DFT results

r2SCAN+rVV10 predicts that a free-standing (010) film of 6 cation layers cut from polar orthorhombic (Pca21) HfO2 (polar axis c, with 1 HF taken up on each face per 26 Å² cell) (remark: the same calculation in HSE06 missed its lab check; sensitive to the arrangement of H; the k-mesh can miss a band edge) has an ionisation energy (from the bulk band edge, mean of both faces) of 8.29 eV.

one-shot HSE06 on r2SCAN+rVV10 orbitals and geometries gives a free-standing (101) film of 5 cation layers cut from monoclinic (P21/c) Hf0.5Zr0.5O2 (Hf and Zr in alternate planes, bare) (remark: this method missed its lab check; the k-mesh can miss a band edge) an ionisation energy (from the bulk band edge, face with the higher vacuum level) of 8.03 eV and an ionisation energy (from the bulk band edge, face with the lower vacuum level) of 7.34 eV.

one-shot HSE06 on r2SCAN+rVV10 orbitals and geometries gives a free-standing (100) slab of polar orthorhombic (Pca21) ZrO<sub>2</sub> with 6 cation layers (polar axis along c, each face with 1 × (2 N substituted for 3 O) per 26 Å² surface cell) (remark: not checked against measurements; the k-mesh can miss a band edge) an ionisation energy (face with the higher vacuum level) of 6.76 eV, an ionisation energy (face with the lower vacuum level) of 6.72 eV, an electron affinity (face with the higher vacuum level) of 2.75 eV, an electron affinity (face with the lower vacuum level) of 2.71 eV and a theoretical band gap (counting any surface states) of 4.01 eV.